Computed values

formula; system; theory; remark; result
neutral Ca atom interacting with a neutral Te atom in vacuum; lowest electronic state found, relative to the separated-atom limit; scalar-relativistic ωB97M-V; not checked against measurements; "interaction energy at a separation of 2 Å 2.451 eV; interaction energy at a separation of 2.2 Å -0.617 eV; interaction energy at a separation of 2.4 Å -1.992 eV"
neutral Co atom interacting with a neutral Hg atom in vacuum; lowest electronic state found, relative to the separated-atom limit; scalar-relativistic Hartree-Fock; not checked against measurements; interaction energy at a separation of 2.4 Å 1.322 eV
neutral Zr atom interacting with a neutral Rh atom in vacuum; lowest electronic state found, relative to the separated-atom limit; scalar-relativistic Hartree-Fock; not checked against measurements; "interaction energy at a separation of 1.3 Å 40.76 eV; interaction energy at a separation of 1.4 Å 24.29 eV; interaction energy at a separation of 1.5 Å 14.23 eV; interaction energy at a separation of 1.6 Å 7.961 eV; interaction energy at a separation of 1.8 Å 2.349 eV; interaction energy at a separation of 2 Å 0.911 eV"
neutral He atom interacting with a neutral Fe atom in vacuum; lowest electronic state found, relative to the separated-atom limit; scalar-relativistic MP2; not checked against measurements; "interaction energy at a separation of 0.6 Å 68.83 eV; interaction energy at a separation of 0.7 Å 41.24 eV; interaction energy at a separation of 0.8 Å 25.20 eV; interaction energy at a separation of 0.9 Å 15.69 eV; interaction energy at a separation of 1 Å 9.834 eV; interaction energy at a separation of 1.1 Å 6.203 eV"